DFT-r2SCAN run on oxygen vacancy (V_O) in the vicinity of the HfO2/Ge(001) interface, 0.2 Å into the amorphous HfO2 from interface 2, the lower (001) face of Ge against HfO2, at a site bonded to 2 Ge + 1 Hf (remark: one site in one model; includes a wider rearrangement of the stack; the carrier is trapped on other atoms nearby; a lower structure may be missing; the same calculation in HSE06 missed its lab check) finished: effective correlation energy U_eff at charge state +1 = -0.60 eV
DFT-HSE06 run on beta-Si3N4, Ag substitutional on Si (Ag_Si), charge -1, spin 1, about Cs symmetry, nucleus: N with 2 Si at 1.64 to 1.66 Å and 1 Ag at 2.02 Å, 2.02 Å from the atom with the most spin, mean of 2 alike finished: p contribution to the site's PAW-sphere spin magnetisation = 0.117 electrons
rev-vdW-DF2 run on decomposition of surface-bound Rh(CH2CHCH2)(CO)2 to surface-bound Rh(CH2CHCH)(CO)2 and H on Si-terminated MnP-type RhSi(011) (b < a < c) bearing a Cl precoverage of 7.6 per nm², 1.58 nm² cell (remark: this method missed its lab check on clean surfaces' barriers; the layer rearranges into a higher form than its reference, and a lower one may exist; the barrier may be too low, as DFT didn't follow the whole path) finished: forward activation barrier from the adsorbed reactant = 1.09 eV, Ea,app (from the gas-phase reactant) = -0.15 eV, change in transition-state energy from the clean surface, with both energies relative to the gas = 1.29 eV
DFT-r2SCAN run on amorphous oxide with a metal composition of In:Ga:Zn = 1:1:4, Zn atom (bonded to 4 O; 3.44 Å from the defect) at an O vacancy (charge +2; the missing O was bonded to 4 Zn; nearest metals Zn at 1.9 Å, Zn at 2.0 Å, Zn at 2.2 Å, Zn at 2.5 Å and Zn at 3.4 Å) (remark: such values missed their lab check; a learned potential made the glass; includes a lasting rearrangement of the glass) finished: ⁶⁷Zn NQCC (C_Q) = 22.9 MHz, EFG asymmetry parameter η = 0.64
HSE06-D3(BJ) run on AlN(10-10) slab with a single H adsorbed on every top-layer N and a single NH2 on every top-layer Al, band of the Al-N stretch of NH2 bonded to Al (the higher in wavenumber of 2 such; one mode per cell) at the reacting site before the step N-H* + HfCl4 → N-HfCl3* + HCl, 0.9 nm² cell finished: ⟨d⟩ of the stretching bonds = 1.828 angstrom
HSE06 ΔSCF on r²SCAN+rVV10 geometries run on monoclinic ZrO2(-111) hydroxylated to 4.5 bridged OH groups/nm², Si atom (bonded to 2 Cl and Si, and to 2 O of the surface) of intact adsorbed Si2Cl6, coverage 0.75 per nm² (remark: not checked against measurements; partly dissociated, with a bond stretched by over 18%; a bond of the surface opens) finished: Si 2p3/2 binding energy minus that of Si bonded to 3 Cl and Si in gaseous Si2Cl6 = -2.18 eV
ωB97M-V//ωB97X-D3(BJ) run on gas-phase protolysis Mo(N(CH3)2)4 + (CH3)3CNH2 → Mo((CH3)3CNH)(N(CH3)2)3 + HN(CH3)2 finished: Eckart tunnelling correction κ for the highest-energy TS at 100 °C = 1.4, Eckart tunnelling correction κ for the highest-energy TS at 200 °C = 1.2, Eckart tunnelling correction κ for the highest-energy TS at 300 °C = 1.1, Eckart tunnelling correction κ for the highest-energy TS at 400 °C = 1.1
HSE06 on r²SCAN geometries run on amorphous Ga-Zn oxide (Ga:Zn = 1:5), Zn atom (neighbours O at 1.97, 2.00 and 2.04 Å; H at 1.67 Å; nearest metal Zn at 2.83 Å; 1.67 Å from the defect) at an O vacancy holding one H (charge 0; as H on metal; the missing O was bonded to 1 Ga and 2 Zn; nearest metals Ga at 1.8 Å, Zn at 1.9 Å, Zn at 1.9 Å, Zn at 3.2 Å and Zn at 3.3 Å) (remark: a learned potential made the glass; it may ionize in a larger cell; this form is never the stable one in HSE06) finished: s-projected atomic spin population (PAW sphere) = -0.002 electrons, p spin population ρp inside the atom's PAW sphere = 0.002 electrons, d-orbital spin population in the atom's PAW sphere = 0.010 electrons
PBEsol on HSE06 geometries run on hexagonal La2O3 (P-3m1), Co on La's site, charge +3, spin 5/2, about Cs symmetry, nucleus: La with 7 O at 2.34 to 2.72 Å, 3.99 Å from the atom with the most spin, mean of 2 alike (remark: a lower, rearranged state exists; not a gapped ground state in this method) finished: Voronoi spin population of the atom = 0.008 electrons
PBEsol on HSE06 geometries run on MgO, vacancy–Sc defect pair (V_Mg–Sc_Mg), charge +2, spin 3/2, about C2v symmetry, nucleus: O with 6 Mg at 2.08 to 2.14 Å, 2.93 Å from the atom with the most spin, mean of 4 alike finished: isotropic hyperfine parameter a for ¹⁷O = -0.43 MHz, A_dip(¹⁷O) (A∥ = A_iso + 2A_dip) = -2.22 MHz, ¹⁷O nuclear quadrupole coupling e²Qq/h = -0.71 MHz, Voronoi spin population of the atom = 0.045 electrons
PBEsol ΔSCF on HSE06 geometries run on orthorhombic Hf0.5Zr0.5O2(100) slab supported on non-crystalline SiO2, Hf atom (bonded to 6 O at 2.02 to 2.34 Å; 2.1 Å from the defect's centre; 6.3 Å into the orthorhombic Hf0.5Zr0.5O2 from the interface) at an O vacancy (charge -2; 5.9 Å into the orthorhombic Hf0.5Zr0.5O2 from the interface) in a stack (remark: atoms' shifts narrowly missed their lab check; one small model of the interface; the alloy is an ordered stand-in; the frozen core made Hf's shifts 21% too large in test molecules) finished: Hf 4f core-level binding-energy shift relative to the mean line inside the defect-free orthorhombic Hf0.5Zr0.5O2 = -0.92 eV, Hf 4f shift, initial-state part, relative to the mean line inside the defect-free orthorhombic Hf0.5Zr0.5O2 = -0.33 eV, final-state contribution to the Hf 4f core-level shift relative to the average line inside defect-free orthorhombic Hf0.5Zr0.5O2 = -0.59 eV
harmonic transition-state theory on RPBE//rev-vdW-DF2 run on the reaction Ti(N(CH3)2)2(NH3)Cl2* → Ti(N(CH3)2)2(NH3)Cl* + Cl* on N/Ti-terminated TiN(100) (remark: a lower minimum than the products' lies just after the saddle) finished: 300 °C reverse rate constant per site at unit coverages, log10(k/s⁻¹) = 9.3
r²SCAN on r²SCAN+rVV10 geometries run on bare β-Ga2O3 (010) surface, surface O atom (bonded to 3 Ga; level with the adsorbate-free surface's top heavy atom) beside reacted HCl (split into Cl (on Ga) and H (on O)), coverage 0.73 per nm² (remark: the surface is metastable, as it has a lower form; other products may be lower) finished: ground-state partial charge on O from Bader analysis = -1.25 e, Bader charge of O with the core hole (hole charge included) = -0.76 e
RPBE//rev-vdW-DF2 run on N2H4* → NH2NH* + H* on Ru(10-15) at a DMPD precoverage of 1.2 nm⁻², 1.69 nm² cell, dmpd: 2,4-dimethylpentadienyl (remark: not checked against measurements) finished: reaction energy for separately adsorbed reactants and products = -0.51 eV
rev-vdW-DF2 run on SiHI2 adsorbed on Si-terminated IrSi(011) (axes b < a < c) with 8.9 Cl per nm² adsorbed beforehand, 1.57 nm² cell (remark: this method missed its lab check on clean surfaces) finished: formation energy (gas-phase references: HI, SiH4, H2) = -2.39 eV
PBEsol on HSE06 geometries run on monoclinic HfO2 (P2_1/c, #14), Pd substitutional on Hf (Pd_Hf), charge -3, spin 1/2, about C1 symmetry, nucleus: Pd with 4 O at 2.09 to 2.26 Å, part of the defect and with the most spin (remark: transition-metal guests' couplings missed their lab check; the orbital term is left out, and may be large) finished: ¹⁰⁵Pd isotropic hyperfine coupling constant A_iso = 81.8 MHz, anisotropic hyperfine parameter b for ¹⁰⁵Pd (A∥ = a + 2b) = 39.9 MHz
r²SCAN on r²SCAN+rVV10 geometries run on InGaZnO4 (amorphous), reaction Ga-O + NH3 → Ga-NH2 + H-O of one molecule with one Ga-O bond, mean over 3 typical bonds (remark: barely checked against measurements; a learned potential made the glass; probably about 0.2 eV too low, to judge by coupled cluster on molecules; the search is unsure in glasses with a metal; at some sites the attacked bond doesn't fully break; at some sites it includes a lasting rearrangement of the glass) finished: barrier height ΔE‡ relative to the infinitely separated molecule and glass = 2.54 eV
r²SCAN with half a core hole run on amorphous In-Ga oxide (In:Ga = 1:2), O atom (neighbours Ga at 1.85 Å (which has 4 O), In at 2.09 Å (6 O), In at 2.14 Å (5 O)), defect-free, quenched sample 1, 1 eV broadening, energy scale calibrated to ZnO's measured peak (remark: such values missed their lab check; a learned potential made the glass) finished: O K-edge onset energy (σ = 0.25 Mb) = 532.10 eV, centroid energy of the O K-edge absorption spectrum between 528 and 548 eV = 538.77 eV, O K-edge XAS peak position (1st of 2 peaks) = 533.5 eV, position of the 2nd of 2 oxygen K-edge absorption peaks = 537.9 eV
DFT-r2SCAN run on amorphous Ga-Zn oxide (Ga:Zn = 1:1), O atom (bonded to 2 Ga and 1 Zn; 3.10 Å from the defect) at interstitial H (charge +1; as a hydroxyl; nearest metals Ga at 2.3 Å, Ga at 2.3 Å, Zn at 2.4 Å, Ga at 2.7 Å and Zn at 3.0 Å) (remark: not checked against measurements; a learned potential made the glass; includes a lasting rearrangement of the glass; without the cell's charged background, about 0.2 eV higher per unit of positive charge; with the core hole its sign may differ) finished: initial-state O 1s core-level binding energy shift relative to the O average in the defect-free film = -0.29 eV, ΔEB(O 1s, initial state) with respect to the same site in the defect-free cell = -0.16 eV
DFT-r2SCAN run on an extra Rh atom in hydrogenated amorphous silicon carbonitride (SiCN:H) with 21% H, charge +1, mean over cells (remark: the glass is a bond-switching model) finished: Bader charge of rhodium (Rh) at the saddle point of the diffusion hop = 0.17 e, net spin moment at the transition state of migration = 1 μ_B, nearest-neighbor distance of Rh at the transition state of migration = 1.85 angstrom, strain energy of the glass at the transition state of migration = 1.06 eV
RPBE on r²SCAN geometries run on orthorhombic TiSi2 (Fddd, #70), Ta interstitial migration, axes a < b < c (remark: not checked against measurements) finished: E_int − E_min, with E_int for the true interstitial and E_min for the lowest-energy form, on a host site = 0.47 eV
HSE06 on r²SCAN+rVV10 geometries run on antipolar Pbca phase of ZrO2 with uncompensated oxygen vacancies at 1.56% of the oxygen sites, clamped to the polar phase's (111) plane at 0% biaxial strain, in its own lowest orientation, Zr32O63 cell (remark: not checked against measurements) finished: calculated Eg (counting any defect levels) = 2.3 eV
rev-vdW-DF2 run on reaction Al(C2H5)2(EtCp)* → Al(C2H5)2* + (EtCp)* on Al-terminated RuAl(100) (remark: this method missed its lab check; an adsorbate's ring lies on the surface, and has nearly left its metal; no saddle, and the path may rise further) finished: barrier along the proposed path, relative to the adsorbed reactant = 0.09 eV
optB88-vdW//rev-vdW-DF2 run on AlCl2F adsorbed on Al-terminated D023-ZrAl3(110) (remark: the same calculation in rev-vdW-DF2 missed its lab check on binding energies) finished: harmonic ΔG_ads at 200 °C, 10 Pa = -0.99 eV, harmonic ΔG_ads at 300 °C, 10 Pa = -0.73 eV, harmonic ΔG_ads at 400 °C, 10 Pa = -0.47 eV